First-principles data

According to MACE-MPA-0 (machine-learned potential), PbCd4SSe4 (space group R3m) has a wavenumber of the lowest-lying optical phonon at the Brillouin zone centre (negative if imaginary) of -40.98 cm^-1.